## tetragonal bismuth(III) oxyiodide
r²SCAN+D3(BJ) results
lowest zone-center optical phonon frequency (negative if imaginary): 45.38 1/cm